Simulation summary

r2SCAN predicts that ScNiP$_2$ (space group P4/nmm, tetragonal) has a resistivity times mean free path along worst axis of 48.2 ×10⁻¹⁶ Ω m².
r2SCAN+rVV10 predicts that Pb2SnSe3 (space group Immm) has a nearest neighbours (Sn–Se) of 3.00 Å and a nearest neighbours (Pb–Se) of 3.05 Å.
HSE06 gives NaCr(CO3)(SO4) (space group P21) a calculated band gap of 4.88 eV.
r2SCAN+rVV10 shifted to the HSE06 gap predicts that RaThBi$_2$ (space group R$\bar{3}$m, rhombohedral) has a refractive index at 589 nm (across c) of 3.72 and a refractive index at 589 nm (along c) of 3.29.
HSE06 predicts that BaMgS$_2$ (space group Pmmn, orthorhombic) has a calculated band gap of 3.23 eV.
HSE06 predicts that Rb$_2$SnF$_8$ (space group C2/m, monoclinic) has a calculated least direct gap of 6.07 eV, a calculated band gap with spin-orbit coupling of 6.05 eV and a calculated least direct gap with spin-orbit coupling of 6.06 eV.
r2SCAN predicts that ScHfAg (space group Cmcm) has a states at the Fermi level of 0.79 per eV per atom.
r2SCAN predicts that ScMgIn$_6$ (space group P4/mmm, tetragonal) has a nearest neighbours (Mg–In) of 3.19 Å, a nearest neighbours (In–In) of 3.20 Å and a nearest neighbours (Sc–In) of 3.20 Å.
r2SCAN predicts that Mg$_2$AgIn$_2$ (space group Amm2, orthorhombic) has an interband ε2 (0.5 eV) of 83, an interband ε2 (0.75 eV) of 45, an interband ε2 (1 eV) of 40, an interband ε2 (1.25 eV) of 29, an interband ε2 (1.5 eV) of 29 and an interband ε2 (2 eV) of 24.
r2SCAN+U+rVV10 gives KCo$_2$SbCl$_8$ (space group R$\bar{3}$, rhombohedral) a formation energy of -1.16 eV/atom.
r2SCAN gives CaNiIO$_6$ (space group P312, trigonal) a volume of 12.4 Å³/atom.
r2SCAN+rVV10 gives ernstburkeite (C$_2$H$_{30}$MgO$_{18}$S$_2$) a field gradient Vzz (S) of -2.82 ×10²¹ V/m², a field gradient's asymmetry (S) of 0.00, a quadrupole coupling size (S) of 4.73 MHz and a highest NQR line (S) of 2.37 MHz.
r2SCAN gives K$_3$Ag$_2$ZnF$_9$ (space group C2/m, monoclinic) a nearest neighbours (Zn–F) of 1.99 Å, a nearest neighbours (Ag–F) of 2.12 Å and a nearest neighbours (K–F) of 2.85 Å.
r2SCAN+rVV10 predicts that NaYUS4 (space group Imma) has a hole mass (along b) of 1.2 m_e, a hole mass (along c) of 21 m_e and a hole mass (along a) of 42 m_e.
r2SCAN+rVV10 shifted to the HSE06 gap predicts that C8H8BrNO (space group P-1) has a refractive index at long wavelengths of 1.81, an electronic permittivity of 3.28, a refractive index at 589 nm of 1.87, a birefringence at long wavelengths of 0.495, a birefringence at 589 nm of 0.585 and a Abbe number of 17.
r2SCAN+rVV10 predicts that HgGaSeCl (space group P3m1, trigonal) has a nearest neighbours (Ga–Cl) of 2.13 Å, a nearest neighbours (Ga–Se) of 2.43 Å and a nearest neighbours (Hg–Cl) of 3.56 Å.